First-principles data

V2Pd6Au (C2/m) by DFT-r2SCAN -> bulk modulus 173 GPa
Ni2Sc5 (C2/c) by DFT-r2SCAN -> bulk modulus 75 GPa